{"compound": "Au6Ga3Sr2", "space_group": "R-3c, rhombohedral", "system": "r2SCAN-relaxed structure", "method": "r2SCAN + spin-orbit coupling", "(ρ₀λ)_a, constant mean free path [×10⁻¹⁶ Ω m²]": 27.8, "ρ₀λ product along c (constant mean free path approximation) [×10⁻¹⁶ Ω m²]": 33.4, "ρ0λ from the directionally averaged conductivity in the constant-mean-free-path approximation [×10⁻¹⁶ Ω m²]": 29.5}
{"compound": "Ca3Ga5", "space_group": "Cmcm, orthorhombic", "system": "relaxed using the r2SCAN functional, a the shortest axis and c the longest", "method": "HSE06", "(ρ₀λ)_a, constant mean free path [×10⁻¹⁶ Ω m²]": 17.8, "resistivity–mean free path product for transport along b, constant-λ approximation [×10⁻¹⁶ Ω m²]": 65.4, "ρ₀λ product along c (constant mean free path approximation) [×10⁻¹⁶ Ω m²]": 46.1, "ρ0λ from the directionally averaged conductivity in the constant-mean-free-path approximation [×10⁻¹⁶ Ω m²]": 32.2}
{"compound": "CrB-type ScSi", "method": "LAK", "remark": "not checked against measurements", "(ρ₀λ)_a, constant mean free path [×10⁻¹⁶ Ω m²]": 39.5, "resistivity–mean free path product for transport along b, constant-λ approximation [×10⁻¹⁶ Ω m²]": 29.4, "ρ₀λ product along c (constant mean free path approximation) [×10⁻¹⁶ Ω m²]": 7.03, "ρλ averaged over directions at constant λ [×10⁻¹⁶ Ω m²]": 14.9}
{"compound": "AlLi2Pd", "space_group": "F-43m, cubic", "method": "HSE06", "remark": "not checked against measurements", "ρ₀λ product (constant mean free path approximation) [×10⁻¹⁶ Ω m²]": 8.18}
{"compound": "L21 InNi2Sc", "system": "r2SCAN-relaxed structure", "method": "r2SCAN + spin-orbit coupling", "ρ₀λ product (constant mean free path approximation) [×10⁻¹⁶ Ω m²]": 9.22}
{"compound": "B4Ir3Sc", "space_group": "P6_3/m, hexagonal", "system": "r2SCAN-relaxed structure", "method": "PBEsol", "(ρ₀λ)_a, constant mean free path [×10⁻¹⁶ Ω m²]": 62.5, "ρ₀λ product along c (constant mean free path approximation) [×10⁻¹⁶ Ω m²]": 40.9, "ρ0λ from the directionally averaged conductivity in the constant-mean-free-path approximation [×10⁻¹⁶ Ω m²]": 53.1}
{"compound": "As2BaCu4", "space_group": "R-3m, rhombohedral", "system": "r2SCAN-relaxed structure", "method": "LAK", "(ρ₀λ)_a, constant mean free path [×10⁻¹⁶ Ω m²]": 31.4, "ρ₀λ product along c (constant mean free path approximation) [×10⁻¹⁶ Ω m²]": 45.5, "ρ0λ from the directionally averaged conductivity in the constant-mean-free-path approximation [×10⁻¹⁶ Ω m²]": 35.0}
{"compound": "In4IrSr", "space_group": "Pmma, orthorhombic", "system": "structure optimized with r2SCAN, axes chosen so that a > c > b", "method": "HSE06", "(ρ₀λ)_a, constant mean free path [×10⁻¹⁶ Ω m²]": 38.7, "resistivity–mean free path product for transport along b, constant-λ approximation [×10⁻¹⁶ Ω m²]": 21.0, "ρ₀λ product along c (constant mean free path approximation) [×10⁻¹⁶ Ω m²]": 38.8, "ρ0λ from the directionally averaged conductivity in the constant-mean-free-path approximation [×10⁻¹⁶ Ω m²]": 30.2}
{"compound": "HfMoP", "space_group": "P-62m", "system": "r2SCAN structure", "method": "r2SCAN + spin-orbit coupling", "(ρ₀λ)_a, constant mean free path [×10⁻¹⁶ Ω m²]": 44.9, "ρ₀λ product along c (constant mean free path approximation) [×10⁻¹⁶ Ω m²]": 16.9, "ρ0λ from the directionally averaged conductivity in the constant-mean-free-path approximation [×10⁻¹⁶ Ω m²]": 28.9}
{"compound": "Al2Si2Sr", "space_group": "P-3m1, trigonal", "system": "r2SCAN-relaxed structure", "method": "LAK", "remark": "its Fermi surface is small, so slight doping could change this greatly", "(ρ₀λ)_a, constant mean free path [×10⁻¹⁶ Ω m²]": 826, "ρ₀λ product along c (constant mean free path approximation) [×10⁻¹⁶ Ω m²]": 2200, "ρ0λ from the directionally averaged conductivity in the constant-mean-free-path approximation [×10⁻¹⁶ Ω m²]": 1040}
{"compound": "Ge2MgY2", "space_group": "P4/mbm, tetragonal", "system": "r2SCAN-relaxed structure", "method": "r2SCAN", "(ρ₀λ)_a, constant mean free path [×10⁻¹⁶ Ω m²]": 46.3, "ρ₀λ product along c (constant mean free path approximation) [×10⁻¹⁶ Ω m²]": 23.7, "ρ0λ from the directionally averaged conductivity in the constant-mean-free-path approximation [×10⁻¹⁶ Ω m²]": 35.1}
{"compound": "La3Pd4Ge4", "space_group": "Immm", "system": "r2SCAN structure, axes a < b < c", "method": "HSE06", "(ρ₀λ)_a, constant mean free path [×10⁻¹⁶ Ω m²]": 11.8, "resistivity–mean free path product for transport along b, constant-λ approximation [×10⁻¹⁶ Ω m²]": 18.2, "ρ₀λ product along c (constant mean free path approximation) [×10⁻¹⁶ Ω m²]": 34.9, "ρ0λ from the directionally averaged conductivity in the constant-mean-free-path approximation [×10⁻¹⁶ Ω m²]": 17.8}
{"compound": "NbIr3", "space_group": "Pm-3m", "system": "r2SCAN structure", "method": "r2SCAN", "ρ₀λ product (constant mean free path approximation) [×10⁻¹⁶ Ω m²]": 12.6}
{"compound": "CaZnSn", "space_group": "P63/mmc", "system": "r2SCAN structure", "method": "LAK", "(ρ₀λ)_a, constant mean free path [×10⁻¹⁶ Ω m²]": 88.9, "ρ₀λ product along c (constant mean free path approximation) [×10⁻¹⁶ Ω m²]": 260, "ρ0λ from the directionally averaged conductivity in the constant-mean-free-path approximation [×10⁻¹⁶ Ω m²]": 114}
{"compound": "CGaTi2 MAX phase", "system": "r2SCAN-relaxed structure", "method": "HSE06", "(ρ₀λ)_a, constant mean free path [×10⁻¹⁶ Ω m²]": 12.6, "ρ₀λ product along c (constant mean free path approximation) [×10⁻¹⁶ Ω m²]": 48.3, "ρ0λ from the directionally averaged conductivity in the constant-mean-free-path approximation [×10⁻¹⁶ Ω m²]": 16.7}
{"compound": "Zr5Sn3Se", "space_group": "P63/mcm", "system": "r2SCAN structure", "method": "HSE06", "(ρ₀λ)_a, constant mean free path [×10⁻¹⁶ Ω m²]": 48.2, "ρ₀λ product along c (constant mean free path approximation) [×10⁻¹⁶ Ω m²]": 23.6, "ρ0λ from the directionally averaged conductivity in the constant-mean-free-path approximation [×10⁻¹⁶ Ω m²]": 35.8}
{"compound": "AlLu3Ni8", "space_group": "P6_3/mmc, hexagonal", "system": "r2SCAN-relaxed structure", "method": "PBEsol", "(ρ₀λ)_a, constant mean free path [×10⁻¹⁶ Ω m²]": 26.5, "ρ₀λ product along c (constant mean free path approximation) [×10⁻¹⁶ Ω m²]": 13.1, "ρ0λ from the directionally averaged conductivity in the constant-mean-free-path approximation [×10⁻¹⁶ Ω m²]": 19.8}
{"compound": "L12 Ag3Mg", "system": "r2SCAN-relaxed structure", "method": "r2SCAN", "ρ₀λ product (constant mean free path approximation) [×10⁻¹⁶ Ω m²]": 8.59}
{"compound": "ZrCu2Zn", "space_group": "Fm-3m", "system": "r2SCAN structure", "method": "r2SCAN", "ρ₀λ product (constant mean free path approximation) [×10⁻¹⁶ Ω m²]": 15.1}
{"compound": "γ-CuTi", "space_group": "P4/nmm, tetragonal", "system": "r2SCAN-relaxed structure", "method": "HSE06", "(ρ₀λ)_a, constant mean free path [×10⁻¹⁶ Ω m²]": 10.4, "ρ₀λ product along c (constant mean free path approximation) [×10⁻¹⁶ Ω m²]": 21.3, "ρ0λ from the directionally averaged conductivity in the constant-mean-free-path approximation [×10⁻¹⁶ Ω m²]": 12.5}
{"compound": "HfSiTe", "space_group": "P4/nmm", "system": "r2SCAN structure", "method": "r2SCAN", "remark": "without dispersion, so weakly bound layers or chains may lie too far apart", "(ρ₀λ)_a, constant mean free path [×10⁻¹⁶ Ω m²]": 19.5, "ρ₀λ product along c (constant mean free path approximation) [×10⁻¹⁶ Ω m²]": 267, "ρ0λ from the directionally averaged conductivity in the constant-mean-free-path approximation [×10⁻¹⁶ Ω m²]": 28.2}
{"compound": "GaLaZn", "space_group": "P6_3/mmc, hexagonal", "system": "r2SCAN-relaxed structure", "method": "r2SCAN", "(ρ₀λ)_a, constant mean free path [×10⁻¹⁶ Ω m²]": 28.5, "ρ₀λ product along c (constant mean free path approximation) [×10⁻¹⁶ Ω m²]": 37.9, "ρ0λ from the directionally averaged conductivity in the constant-mean-free-path approximation [×10⁻¹⁶ Ω m²]": 31.1}
{"compound": "NaSbZn", "space_group": "P4/nmm, tetragonal", "system": "r2SCAN-relaxed structure", "method": "PBEsol", "remark": "it has a gap, or nearly one, in some functional, so may be no metal", "(ρ₀λ)_a, constant mean free path [×10⁻¹⁶ Ω m²]": 61.7, "ρ₀λ product along c (constant mean free path approximation) [×10⁻¹⁶ Ω m²]": 381, "ρ0λ from the directionally averaged conductivity in the constant-mean-free-path approximation [×10⁻¹⁶ Ω m²]": 85.7}
{"compound": "L12 LuPt3", "system": "r2SCAN-relaxed structure", "method": "PBEsol", "ρ₀λ product (constant mean free path approximation) [×10⁻¹⁶ Ω m²]": 10.5}
{"compound": "B4NiY", "space_group": "I4/mmm, tetragonal", "system": "r2SCAN-relaxed structure", "method": "PBEsol", "(ρ₀λ)_a, constant mean free path [×10⁻¹⁶ Ω m²]": 23.2, "ρ₀λ product along c (constant mean free path approximation) [×10⁻¹⁶ Ω m²]": 21.6, "ρ0λ from the directionally averaged conductivity in the constant-mean-free-path approximation [×10⁻¹⁶ Ω m²]": 22.6}
{"compound": "B2 RhAl", "space_group": "Pm-3m", "method": "RPBE", "remark": "not checked against measurements", "ρ₀λ product (constant mean free path approximation) [×10⁻¹⁶ Ω m²]": 17.1}
{"compound": "cementite-type Pd3Si", "system": "r²SCAN geometry, c < a < b setting", "method": "r2SCAN", "(ρ₀λ)_a, constant mean free path [×10⁻¹⁶ Ω m²]": 31.6, "resistivity–mean free path product for transport along b, constant-λ approximation [×10⁻¹⁶ Ω m²]": 27.1, "ρ₀λ product along c (constant mean free path approximation) [×10⁻¹⁶ Ω m²]": 34.3, "ρ0λ from the directionally averaged conductivity in the constant-mean-free-path approximation [×10⁻¹⁶ Ω m²]": 30.7}
{"compound": "AsLa5Pb3", "space_group": "P6_3/mcm, hexagonal", "system": "r2SCAN-relaxed structure", "method": "PBEsol", "remark": "its Fermi surface is small, so slight doping could change this greatly", "(ρ₀λ)_a, constant mean free path [×10⁻¹⁶ Ω m²]": 229, "ρ₀λ product along c (constant mean free path approximation) [×10⁻¹⁶ Ω m²]": 121, "ρ0λ from the directionally averaged conductivity in the constant-mean-free-path approximation [×10⁻¹⁶ Ω m²]": 177}
{"compound": "InSr", "space_group": "Fdd2, orthorhombic", "system": "r²SCAN geometry, c < a < b setting", "method": "HSE06", "remark": "its Fermi surface is small, so slight doping could change this greatly", "(ρ₀λ)_a, constant mean free path [×10⁻¹⁶ Ω m²]": 117, "resistivity–mean free path product for transport along b, constant-λ approximation [×10⁻¹⁶ Ω m²]": 180, "ρ₀λ product along c (constant mean free path approximation) [×10⁻¹⁶ Ω m²]": 253, "ρ0λ from the directionally averaged conductivity in the constant-mean-free-path approximation [×10⁻¹⁶ Ω m²]": 166}
{"compound": "Mg3Pd", "space_group": "P63/mmc", "system": "r2SCAN structure", "method": "r2SCAN", "(ρ₀λ)_a, constant mean free path [×10⁻¹⁶ Ω m²]": 10.2, "ρ₀λ product along c (constant mean free path approximation) [×10⁻¹⁶ Ω m²]": 8.96, "ρ0λ from the directionally averaged conductivity in the constant-mean-free-path approximation [×10⁻¹⁶ Ω m²]": 9.73}
{"compound": "LaNi5P3", "space_group": "Cmcm, orthorhombic", "system": "r2SCAN-optimized geometry with lattice parameters a < c < b", "method": "r2SCAN", "(ρ₀λ)_a, constant mean free path [×10⁻¹⁶ Ω m²]": 14.5, "resistivity–mean free path product for transport along b, constant-λ approximation [×10⁻¹⁶ Ω m²]": 21.2, "ρ₀λ product along c (constant mean free path approximation) [×10⁻¹⁶ Ω m²]": 19.5, "ρ0λ from the directionally averaged conductivity in the constant-mean-free-path approximation [×10⁻¹⁶ Ω m²]": 17.9}
{"compound": "Ca4In2N", "space_group": "I41/amd", "system": "r2SCAN structure", "method": "PBEsol", "(ρ₀λ)_a, constant mean free path [×10⁻¹⁶ Ω m²]": 25.5, "ρ₀λ product along c (constant mean free path approximation) [×10⁻¹⁶ Ω m²]": 134, "ρ0λ from the directionally averaged conductivity in the constant-mean-free-path approximation [×10⁻¹⁶ Ω m²]": 34.9}